DFT results

r2SCAN+rVV10 run on Ag₁₆Hg₇FeSn₈Se₃₂ (space group Cm, monoclinic) finished: theoretical E_g = 0.00 eV
HSE06 hybrid DFT run on KCu2NbSe4 (space group Ama2) finished: theoretical E_g = 2.27 eV